Simulation summary

CrIr4Ru [Amm2] by v2-sregTM => computed band gap E_g 0.00 eV
Bi2Sb4Se4Te5 [P1] by r2SCANh => computed largest E_g near the Fermi energy 0.567 eV, computed electronic gap between occupied and empty levels 0.567 eV
SrSn₂Te₃(11-20) slab [P-3m1], 11.3 Å thick film by DFT (LDA) (remark: doubtful: it includes the strain energy of another functional's geometry) => surface formation energy 0.54 J/m²
Sc4In2AlN7 [Imm2], neutral N vacancy (site 1 of 7), 28-atom cell, from the pure elements by MACE-MPA-0 (machine-learned potential) => E_form 2.57 eV
Ta2MoS5Se, neutral Ta vacancy in a sheet, 36-atom cell, from the pure elements by hybrid DFT (HSE06) (remark: doubtful: it includes the strain energy of another functional's geometry) => E_form 6.34 eV
Sr2CaBN3 [P4/mmm], (110) surface, 13.0 Å film by DFT-PBEsol => E_vac − E_CBM 1.66 eV
CuGaSnSe4 [I-4], neutral Se vacancy, 35-atom cell, from the pure elements by hybrid DFT (HSE06) (remark: doubtful: it includes the strain energy of another functional's geometry) => E_form 1.87 eV
O₂I [P2₁/c], V_I[0] (4-fold site), periodic cell with 24 atoms by DSH => computed electronic gap between occupied and empty levels 2.782 eV, total spin magnetic moment of the cell 1 μB, maximum atom-resolved spin moment 0.374 μB